Calculated properties

polar Pca2₁ HfO₂ with cation-site La and anion-site F fractions of 3.12% and 1.56% respectively, unstressed, one Hf₃₁LaO₆₃F SQS, +P to −P along the lowest unconstrained path located, 32 f.u. switched
functional: r2SCAN+rVV10
volume per cation site (at the transition state): 33.30 Å³
calculated band gap (at the transition state): 4.9 eV